## Ta(CH$_{3}$)$_{3}$(ads) on TaSi$_{2}$(10-12) with Si termination
r2SCAN+rVV10//rev-vdW-DF2 results
remark: the same calculation in rev-vdW-DF2 missed its lab check; the surface itself rearranges
formation energy with Ta(s), CH$_{4}$(g) and H$_{2}$(g) as reference states: 1.36 eV

## CH$_{3}$N(C)CH$_{2}$ adsorbed on the Mo(110) surface
r2SCAN+rVV10//rev-vdW-DF2 results
remark: the same calculation in rev-vdW-DF2 missed its lab check
energy of formation from CH$_{4}$(g), NH$_{3}$(g) and H$_{2}$(g): 2.59 eV

## CCN adsorbed on Si-terminated tetragonal MoSi2(112)
optB88-vdW//rev-vdW-DF2 results
remark: the same calculation in rev-vdW-DF2 missed its lab check
energy of formation from CH$_{4}$(g), NH$_{3}$(g) and H$_{2}$(g): 3.49 eV

## CHCHCHC adsorbed on the Ir(111) surface
optB88-vdW//rev-vdW-DF2 results
remark: the same calculation in rev-vdW-DF2 missed its lab check
formation energy (reference species: CH$_{4}$(g), H$_{2}$(g)): 3.73 eV

## CH$_{2}$* on the Si-terminated RhSi(011) surface (MnP structure type, axes b < a < c)
RPBE//rev-vdW-DF2 results
remark: the same calculation in rev-vdW-DF2 missed its lab check
formation energy (reference species: CH$_{4}$(g), H$_{2}$(g)): 1.33 eV

## Co(CH3NC(CH3)NCH2) adsorbed on Co/Si-terminated CoSi(100) precovered with 6.8 SiCl per nm², 1.17 nm² cell
r2SCAN+rVV10//rev-vdW-DF2 results
remark: the same calculation in rev-vdW-DF2 missed its lab check on clean surfaces; the energy of spin polarization is rev-vdW-DF2's; the layer has a lower arrangement that the search missed; the slab's lower magnetic state isn't used
ΔE$_{form}$ (ref. Co(s), CH$_{4}$(g), NH$_{3}$(g), H$_{2}$(g)): 4.91 eV

## TiHF$_{3}$(ads) on Al$_{3}$Ti(110) with Al termination
RPBE//rev-vdW-DF2 results
remark: the same calculation in rev-vdW-DF2 missed its lab check
formation energy with Ti(s), HF(g) and H$_{2}$(g) as reference states: -5.45 eV

## a-InGaZnO (In:Ga:Zn = 2:1:2) with one O atom replaced by N, O site originally coordinated by Ga (1.82 Å) and three In (2.17, 2.27, 2.31 Å), E$_{F}$ at the CBM, referenced to ½N$_{2}$ and ½O$_{2}$
DD-PBE0 results
remark: a learned potential made the glass; not checked against measurements, and a related check on crystals missed; a single hole may be bound too weakly; one site in one model
defect formation energy, q = 0: 4.80 eV

## Ti(CH3CH(CH3)OH)(CH3CH(CH3)O)3N adsorbed on N/Ti-terminated TiN(100)
r2SCAN+rVV10//rev-vdW-DF2 results
remark: the same calculation in rev-vdW-DF2 missed its lab check
E$_{f}$ [Ti(s)/CH$_{4}$(g)/H$_{2}$O(g)/NH$_{3}$(g)/H$_{2}$(g) references]: 1.55 eV

## AlHI adsorbate on the Al/Ni-terminated NiAl(110) facet
RPBE//rev-vdW-DF2 results
remark: the same calculation in rev-vdW-DF2 missed its lab check
formation energy referenced to solid aluminum and HI gas: -1.67 eV

## interstitial Cl in amorphous InGaZnO4 of low density (5.53 g/cm³), at a site where it rests at charge -1 as a chloride ion, with Cl bonded to Zn at 2.27 Å, Zn at 2.49 Å, Fermi level at the conduction band minimum, against ½Cl2
HSE06 (relaxed in HSE06) results
remark: a learned potential made the glass; not checked against measurements; one site in one model; the glass itself moved as HSE06 relaxed it
defect formation energy, q = -1: -1.44 eV

## CCHCHCHC adsorbed on Ru(0001)
rev-vdW-DF2 results
remark: this method missed its lab check
formation energy (reference species: CH$_{4}$(g), H$_{2}$(g)): 3.79 eV

## cyclic surface species [CH(SiCl$_{2}$)CHCHCHCH] on the Si termination of Mo$_{3}$Si(110)
r2SCAN+rVV10//rev-vdW-DF2 results
remark: the same calculation in rev-vdW-DF2 missed its lab check
energy of formation from HCl(g), SiH$_{4}$(g), CH$_{4}$(g) and H$_{2}$(g): 2.82 eV

## adsorbed Ta(CH$_{3}$O)$_{2}$ on ε-TaN(10-11) (N termination)
optB88-vdW//rev-vdW-DF2 results
remark: the same calculation in rev-vdW-DF2 missed its lab check
ΔE$_{form}$ (ref. Ta(s), CH$_{4}$(g), H$_{2}$O(g), H$_{2}$(g)): -1.43 eV

## CH$_{3}$O adsorbate on the Al/Sc-terminated Al$_{3}$Sc(111) facet
optB88-vdW//rev-vdW-DF2 results
remark: the same calculation in rev-vdW-DF2 missed its lab check
energy of formation from CH$_{4}$(g), H$_{2}$O(g) and H$_{2}$(g): -0.71 eV

## N-doped amorphous Ga-Zn-O (one N_O, Ga:Zn = 1:5), mean over sites, Fermi level at the conduction band minimum, against ½N$_{2}$ and ½O$_{2}$
HSE results
remark: a learned potential made the glass; not checked against measurements, and a related check on crystals missed
defect formation energy, q = +1: 5.83 eV
defect formation energy, q = -1: 3.64 eV

## a-InGaZnO (In:Ga:Zn = 1:3:2) with one O atom replaced by N, O site with Ga, Zn and In neighbors at 1.84, 1.88 and 2.22 Å in the pristine host, Fermi level at the CBM, relative to ½N$_{2}$ and ½O$_{2}$
HISS results
remark: a learned potential made the glass; not checked against measurements, and a related check on crystals missed; one site in one model
defect formation energy, q = +1: 6.88 eV
defect formation energy, q = -1: 2.88 eV

## Ir(CH3NC(CH2)NCH3) adsorbed on Si-terminated IrSi(011) (axes b < a < c)
rev-vdW-DF2 results
remark: this method missed its lab check
ΔE$_{form}$ (ref. Ir(s), CH$_{4}$(g), NH$_{3}$(g), H$_{2}$(g)): 3.90 eV

## N-doped amorphous Ga-Zn-O (one N_O, Ga:Zn = 5:1), relative to half a molecule each of N$_{2}$ and O$_{2}$, electron chemical potential at the CBM, O site originally bonded to Ga at 1.86, 1.89 and 1.98 Å
HISS results
remark: a learned potential made the glass; not checked against measurements, and a related check on crystals missed; one site in one model; may include the glass's own relaxation
defect formation energy, q = +1: 7.03 eV
defect formation energy, q = -1: 2.65 eV

## chlorine interstitial (Cl_i) in a-In-Ga-Zn-O with In:Ga:Zn = 3:1:1, averaged across sites, E$_{F}$ at the CBM, relative to half the Cl$_{2}$ energy
HISS results
remark: a learned potential made the glass; not checked against measurements
defect formation energy, q = -1: -1.03 eV

## Si vacancy (V_Si) near the interface of a coherent Si$_{0.5}$Ge$_{0.5}$ film on Si(001), 2.0 Å into the Si from interface 1, at a site bonded to 4 Si, Fermi level at the VBM of Si0.5Ge0.5, against Si
HSE results
remark: one site in one model; not checked against measurements
formation energy (q = -2): 4.60 eV

## Al(N(CH3)2)F adsorbed on Al/Co-terminated CoAl(110)
rev-vdW-DF2 results
remark: this method missed its lab check
E$_{f}$ [Al(s)/CH$_{4}$(g)/NH$_{3}$(g)/HF(g)/H$_{2}$(g) references]: -1.72 eV

## N-doped amorphous In-Ga-O (one N_O, In:Ga = 1:2), where the host O had bonds of 1.83 Å to Ga and 2.06 and 2.15 Å to In, Fermi level at the bottom of the conduction band, with respect to 1/2 N$_{2}$ and 1/2 O$_{2}$
HSE results
remark: a learned potential made the glass; not checked against measurements, and a related check on crystals missed; one site in one model
defect formation energy, q = +1: 4.86 eV
defect formation energy, q = -1: 2.99 eV

## CH$_{3}$C(CH$_{2}$)(CH$_{3}$)NH$_{2}$ adsorbed on the Rh(111) surface
optB88-vdW//rev-vdW-DF2 results
remark: the same calculation in rev-vdW-DF2 missed its lab check
energy of formation from CH$_{4}$(g), NH$_{3}$(g) and H$_{2}$(g): 1.62 eV